{"formula": "GaSb (F-43m) with Pb on 3.12% of the Ga sites (5.5×10²⁰ cm⁻³)", "case": "periodic array of neutral dopants, at the undoped r2SCAN+rVV10 lattice, no spin-orbit coupling", "xc": "TASK on r2SCAN geometries", "remark": "not checked against measurements; its carriers are neither clearly free nor bound", "share of the conduction band edge on Pb [%]": 2.8, "spin splitting of the conduction band edge (minority minus majority) [eV]": 0.011}